Calculated properties

Task: estimate the r2SCAN+rVV10 result for C7H11MnN5O7 [P-1, no. 2].
Answer: mean field temperature 26 K and Curie Weiss temperature -26 K

Q: What does r2SCAN+rVV10 give for AuTe2F [Cm, no. 8]?
A: The states at the Fermi level is 0.033 per eV per atom.

Q: What does HSE give for ReP3 [Pnma, no. 62]?
A: The calculated band gap is 0.55 eV.

Task: estimate the r2SCAN+U result for InV(PO4)2 [C2/m].
Answer: gap slope with pressure 2.8 meV/GPa, calculated gap slope with log volume -0.28 eV, calculated least direct gap slope with log volume -0.31 eV, log moment slope with log volume 0.10 and hydrostatic bulk modulus 103 GPa

Q: What does r²SCAN give for the 119Sn Mössbauer spectrum of LaRu2Sn2B [P4/mmm, no. 123]?
A: The isomer shift against CaSnO3 or SnO2 (Sn) is 1.65 mm/s, the quadrupole splitting (Sn) is -0.68 mm/s, the field gradient Vzz (Sn) is 8.16 ×10²¹ V/m² and the field gradient's asymmetry (Sn) is 0.00.

Task: estimate the r²SCAN result for Mg5Ag2 [C2/c].
Answer: volume 19.9 Å³/atom

Q: What does r²SCAN give for Y2Ir2O7 [Fd-3m, no. 227]?
A: The density is 8.53 g/cm³.

Task: estimate the r²SCAN result for Li5CoH8 [Cmmm, no. 65].
Answer: energy of formation -0.39 eV/atom

Task: estimate the r²SCAN result for YMg3Ni2 [C2/m, no. 12].
Answer: states at the Fermi level per eV per atom of its element (Y 4d) 0.72 and states at the Fermi level per eV per atom of its element (Ni 3d) 0.50

Q: What does r2SCAN+rVV10 shifted to the HSE06 gap give for C12H16N6Zn [Fddd, no. 70]?
A: The onset of direct absorption at 1 per μm is 4.14 eV, the calculated onset above band gap is 0.02 eV, the onset of direct absorption at 10 per μm is 4.37 eV, the direct absorption at 589 nm is 0.00 per μm and the efficiency of an ideal solar cell 0.5 μm thick by direct absorption is 0.0 %.

Q: What does r²SCAN give for YMg3Pd2 [P6/mmm, no. 191]?
A: The states at the Fermi level is 0.51 per eV per atom.

Task: estimate the r2SCAN+U result for Co3OF5 [Pmn21].
Answer: electrons per atom (filled shells, Co 3d) 7.0, band centre from the valence band top (filled shells, Co 3d) -2.99 eV, electrons per atom (filled shells, O 2p) 5.0, band centre from the valence band top (filled shells, O 2p) -2.79 eV, electrons per atom (filled shells, F 2p) 5.7 and band centre from the valence band top (filled shells, F 2p) -4.42 eV

Q: What does r²SCAN give for La2CuZn4Ge3 [P-4m2, no. 115]?
A: The resistivity times mean free path along worst axis is 112 ×10⁻¹⁶ Ω m².

Task: estimate the r2SCAN+U result for MnCr2V3(PO4)6 [P1, no. 1].
Answer: mean Bader charge (Mn) 1.64 e, mean Bader charge (Cr) 1.99 e, mean Bader charge (V) 2.14 e, mean Bader charge (P) 3.90 e and mean Bader charge (O) -1.48 e

Q: What does r2SCAN + SOC give for Ba2SrZn2P4 [C2/m]?
A: The valence spin splitting is 0.00 meV, the valence spin splitting coefficient α is 0.00 eV Å, the conduction spin splitting is 0.00 meV and the conduction spin splitting coefficient α is 0.00 eV Å.

Q: What does r²SCAN give for BaPtP [P-6m2]?
A: The interband ε2 (0.5 eV) is 0.02, the interband ε2 (0.75 eV) is 0.48, the interband ε2 (1 eV) is 1.8, the interband ε2 (1.25 eV) is 22, the interband ε2 (1.5 eV) is 25 and the interband ε2 (2 eV) is 8.1.